DFT results

With Boltzmann equation in PET-OMat, on a structure that the potential relaxed and DFT didn't, we obtain for CuPtO2 [Pmna] (temperature: 300, grain: 50) an average lattice thermal conductivity at 300 K for a grain size of 50 nm (BTE, machine-learning potential) of 10.00 W/m-K.

Calculations on tetragonal barium peroxide with DFT (r2SCAN) yield a G-modulus of 40 GPa and a Young's modulus of 102 GPa.

Calculations on orthorhombic BeAlAsPo [Pmm2] (temperature: 300) with Boltzmann equation in PET-MAD, on a structure that the potential relaxed and DFT didn't yield a proportion of lattice thermal conductivity due to interband phonon tunnelling at 300 K (Boltzmann transport, machine-learned interatomic potential) of 0.00 %, a proportion of heat-carrying phonon scattering due to 4-phonon interactions at 300 K (Peierls-Boltzmann equation, machine-learning force field) of 9.0 %, a MLIP-BTE mean free path Λ50 at 50% thermal conductivity accumulation at 300 K of 248.1 nm, a lattice thermal conductivity κa at 300 K (Boltzmann transport, ML potential) of 52.27 W/m-K, a κph,b (300 K, MLIP + BTE) of 41.22 W/m-K and a κL along c at 300 K (MLIP-BTE) of 32.54 W/m-K.

Calculations on Li3CaSbO5 [P-1] with DFT (r2SCAN) yield a crystal density of 4.01 g/cm^3, an E_hull (compound itself excluded from the hull) of 26 meV atom⁻¹ and a cohesive energy of 4.57 eV atom⁻¹.

With DFT (r2SCAN), we obtain for a (031)-oriented surface of orthorhombic PbZrO₃ (lead zirconate) [Amm2] a specific surface energy of 1.1 J/m2.

With DFT (r2SCAN), we obtain for orthorhombic CaPd₃O₆ [Cmmm] a formation energy per atom of -1.2 eV atom⁻¹.

Calculations on chalcopyrite zinc germanium arsenide [I4̄2d] (wavelength: 850, thickness: 800, diameter: 10, bias: 2.8, gap: HSE06, bands: hse06) with HSE06, with r2SCAN's spin-orbit correction yield a computed bandgap of the photodiode absorber of 1.05 eV.

Calculations on tetragonal Cu₂BeSiSe₄ [I4̄2m] with hybrid DFT (HSE06) yield a computed minimum direct band gap of 1.74 eV.

Calculations on SnC2NH8I2Br [P1] with HSE06 with spin-orbit coupling yield an Eg^dir − Eg (HSE06+SOC) of 0.01 eV.

Calculations on chalcopyrite BeSnAs₂ with DFT (r2SCAN) yield a lattice thermal conductivity along the most conductive direction at 300 K (BTE, r2SCAN) of 26.68 W/m-K.

Calculations on a (011)-oriented surface of monoclinic Ag₂PS₃ (silver hexathiohypodiphosphate) [P2₁/c] with DFT (r2SCAN) yield a specific surface energy of 0.3 J/m2.

With r2SCAN+rVV10, we obtain for orthorhombic In₄Te₂S [Pnnm] a crystal density of 5.87 g/cm^3 and a cohesive energy of 3.09 eV atom⁻¹.